First-principles data

HgZn4Te4S (I-4, No. 82) / r²SCAN+rVV10 (remark: doubtful: it includes the strain energy of another functional's geometry) / E_form -0.52 eV per atom
Pb5S4Se (C2/m) / MS0 (remark: doubtful: it includes the strain energy of another functional's geometry) / E_form -0.49 eV per atom